crystal, space group, system, functional, result
ordered Ge0.375Si0.625, "Pm, #6", -, DFT (PBEsol), hole mass (harmonic mean over directions) 0.169 m_e
anti-Ruddlesden–Popper Ca4As2O, -, -1% uniaxial strain along [001], DFT (PBE), hole mass (harmonic mean over directions) 0.406 m_e
ordered ZrGe0.5Si0.5O4, "C2/m, #12", -, DFT (PBEsol), hole mass (harmonic mean over directions) 1.736 m_e
Rb3Ge3Br2ClI6, Cm, -, DFT (PBEsol), hole mass (harmonic mean over directions) 0.072 m_e
ordered Sn0.75Si0.25O2, "Immm, #71", "+2.25% biaxial strain in the (001) plane, other dimensions held", DFT (PBEsol), "hole mass (harmonic mean over directions) 1.439 m_e; energy relative to the unstrained cell 17.45 meV/atom; mean in-plane stress, positive in tension 11.07 GPa"
ordered HfS1.75Se0.25, "P3m1, #156", -0.75% biaxial strain in the (0001) plane, revPBE, hole mass (harmonic mean over directions) 0.668 m_e
ordered In0.75Ga0.25P, "P-43m, #215", -1.2% biaxial strain in the (111) plane, DFT (PBE), "hole mass (harmonic mean over directions) 0.144 m_e; energy relative to the unstrained cell 3.281 meV/atom; mean in-plane stress, positive in tension -1.745 GPa"
ZrTi3O8, P-4m2, -, rSCAN, hole mass (harmonic mean over directions) 2.207 m_e